Calculated properties

Formula  Case  Method  Remark  Result
SiO2(101) (α-cristobalite, 4.9 single silanols/nm²)  band of the rock of CH3 bonded to C (mixed with the rock of CH2 bonded to C and N; the 4th highest in wavenumber of 7 such; 3 modes per cell) at the reacting site after the step O-H* + Hf(NEt2)4 → O-Hf(NEt2)3* + HNEt2, slab model with a cell area of 1.6 nm²  DFT-PBEsol  not checked against measurements; the product may have lower forms; rough, from few k-points  infrared intensity (per cell, summed over both in-plane directions) 27 km/mol
Si(110) slab with H atoms on the remaining surface sites  band of the Si-H stretch of SiH bonded to three Si (one mode per cell) beside the reacting site before the step Si2H6(g) → SiH3* + SiH3* (at two bonded surface atoms (bare Si and bare Ge)), slab model with a cell area of 1.3 nm²  DFT-PBEsol  not checked against measurements  infrared intensity (per cell, field normal to the surface) 8.3 km/mol